## tetragonal GaAgCuBO$_{4}$ [I-4]
PBEsol results
remark: doubtful: the cell and its end members may not have kept one structure
formation energy referenced to the I-4 phases of Ag$_{2}$GaBO$_{4}$ and Cu$_{2}$GaBO$_{4}$: 4.647 meV/atom